Calculated properties

At the HSE06 level, F on O's site next to Mg on Hf's site in monoclinic HfO2 (P21/c) (charge 0, spin 1/2, on the O site with 3 Hf at a mean 2.08 Å, about C1 symmetry, nucleus: Hf with 7 O at 2.04 to 2.23 Å, 2.23 Å from the atom with the most spin) (remark: this charge is never the stable one; the isotropic part lacks core polarization) shows an isotropic ¹⁷⁷Hf hyperfine coupling a of -16.7 MHz and an axial ¹⁷⁷Hf hyperfine coupling b (A∥ = a + 2b) of -0.61 MHz.